{"compound": "HfSiO4", "space_group": "I41/amd", "system": "vacancy of Si, net spin 3 μB at charge +1 and 2 μB at charge 0", "method": "HISS", "remark": "the same atoms are lower as another defect; the spin is unsure; such values missed their lab check", "vertical emission energy for radiative capture of an electron by the defect in charge state +1 [eV]": 4.25, "vertical optical transition energy for electron ionization at q = 0 [eV]": 7.63, "vertical emission energy for radiative hole capture at charge state 0 [eV]": 0.58, "vertical optical ionization energy, hole to the valence band, initial charge state +1 [eV]": 3.95}
{"compound": "amorphous In-Ga-Zn-O (In:Ga:Zn = 2:1:2)", "system": "O atom (bonded to 3 In; 3.78 Å from the defect) at interstitial H (charge +1; as a hydroxyl; nearest metals In at 2.6 Å, In at 2.7 Å, Zn at 2.7 Å, Zn at 2.8 Å and Zn at 3.0 Å)", "method": "HSE06 on r²SCAN geometries", "remark": "such values missed their lab check; a learned potential made the glass", "¹⁷O quadrupolar coupling constant C_Q [MHz]": 6.03}
{"compound": "C2H2* on Si-terminated t-WSi2(112)", "method": "optB88-vdW//rev-vdW-DF2", "remark": "the same calculation in rev-vdW-DF2 missed its lab check on binding energies", "adsorption Gibbs free energy ΔG_ads(T, p) at T = 200 °C and p = 10 Pa, harmonic approximation [eV]": -0.87, "adsorption Gibbs free energy ΔG_ads(T, p) at T = 300 °C and p = 10 Pa, harmonic approximation [eV]": -0.61, "adsorption Gibbs free energy ΔG_ads(T, p) at T = 400 °C and p = 10 Pa, harmonic approximation [eV]": -0.34}
{"compound": "the reaction SiH2Cl2* → SiH2Cl* + Cl* on Mo(111)", "method": "harmonic transition-state theory on r²SCAN+rVV10//rev-vdW-DF2", "remark": "the same calculation in rev-vdW-DF2 missed its lab check on barriers; it probably has a faster way to split", "log10 kf(200 °C) in s⁻¹": 12.0, "log10 kf(300 °C) in s⁻¹": 12.1, "log10 kf(400 °C) in s⁻¹": 12.2, "log10 of the backward rate constant in site⁻¹ s⁻¹ at 300 °C and unit coverages": -9.5, "log10 γ at 300 °C, γ = reaction probability per gas-surface collision": 0.0}
{"compound": "amorphous SiO2 with 4.1 OH per nm²", "system": "reaction [C6H5O3P]H* + MoCl5 → [C6H5O3P]MoCl4* + HCl at a full inhibitor layer of phenylphosphonic acid (bound by PhPO3H2 + OH* → PC6H6O3* + H2O; 3.4 per nm²), less one molecule per cell,, 1.45 nm² cell, gas at 10 Pa", "method": "transition-state theory on r²SCAN+rVV10", "remark": "not checked against measurements; a chelated product may be lower; from a constrained structure, not a true saddle; one patch of a glass that a learned potential made; the products lie above the transition state; the slab has a lower form; with estimated vibrations", "common logarithm of the net per-site reaction rate in s⁻¹ at 250 °C, competition from other reactions ignored": -5.8, "common logarithm of the net per-site reaction rate in s⁻¹ at 400 °C, competition from other reactions ignored": -1.2, "common logarithm of the net per-site reaction rate in s⁻¹ at 550 °C, competition from other reactions ignored": -0.3}
{"compound": "hexagonal In1 N1", "space_group": "P63mc, no. 186", "system": "a-type threading dislocation, Burgers vector 1/3⟨11-20⟩, line along [0001], glide plane (1-100), core structure: 4 ring, dipole array with cores 20 Å apart", "method": "HSE06 on r²SCAN geometries", "remark": "not checked against measurements; the cell has little or no gap, so it may not be converged", "dislocation energy per unit length, including core and elastic contributions [eV/Å]": 1.740}
{"compound": "stack of amorphous SiO2 on rutile SnO2(101)", "system": "IF1", "method": "TASK", "remark": "one small model of the interface; the same calculation in HSE06 missed its lab check", "valence band offset (VBM of rutile SnO2 less that of amorphous SiO2) [eV]": -0.11, "conduction band offset (CBM of amorphous SiO2 less that of rutile SnO2) [eV]": 5.91}
{"compound": "adsorbed TaF5 on clean Pnma NiSi(010), with b the shortest cell edge", "system": "coverage 0.89 × 10¹⁴ cm⁻², molecular state", "method": "rev-vdW-DF2", "remark": "not checked against measurements; partly dissociated, with a bond stretched by over 18%; the thin slab distorts; counts from the monomer, though the vapour can be largely dimers; at best metastable, as a reacted form is lower in r2SCAN+rVV10", "E_slab+ads − E_slab − E_ads,free [eV]": -1.14}
{"compound": "NH2/NH-terminated amorphous Si3N4 (4.3 NH2/nm², 4.3 NH/nm²)", "system": "reaction N-H* + Zr(NMe2)4 → N-Zr(NMe2)3* + HNMe2 (Zr(NMe2)4 = tetrakis(dimethylamido)zirconium), 1.16 nm² periodic slab model", "method": "r²SCAN+rVV10", "remark": "crowded by its periodic images; one patch of a glass that a learned potential made; the slab has a lower form", "Bader charge on the reacting Zr atom in the transition state [e]": 2.45}
{"compound": "fragmentation pathway [RuBr2(CO)3]⁺ → RuBr(CO)3 + [Br]⁺ (gas phase)", "method": "ωB97M-V//ωB97X-D3(BJ)", "remark": "not checked against measurements", "ΔE of dissociation at 0 K [eV]": 5.20}
{"compound": "α-SnO", "space_group": "P4/nmm", "system": "Mg on Sn's site, with the pure elements as reservoirs", "method": "hybrid DFT (HSE06)", "remark": "an unsure finite-size correction; not checked against measurements", "formation energy for EF in the middle of the band gap [eV]": -2.27, "q minimizing the formation energy E_f(q) at EF = Eg/2 above the VBM [e]": 0.00, "defect formation energy at the valence band maximum (q = 0) [eV]": -2.27}
{"compound": "orthorhombic Mo1 P1 Rh1", "space_group": "Pnma, no. 62", "system": "geometry optimized at the r²SCAN level, axis convention b < a < c", "method": "LAK", "(ρ₀λ)_a, constant mean free path [×10⁻¹⁶ Ω m²]": 34.0, "ρ₀λ product along b (constant mean free path approximation) [×10⁻¹⁶ Ω m²]": 18.7, "ρ₀λ product along c (constant mean free path approximation) [×10⁻¹⁶ Ω m²]": 49.0, "product of bulk resistivity and electron mean free path ρ0λ (constant λ, conductivity averaged over directions) [×10⁻¹⁶ Ω m²]": 29.0}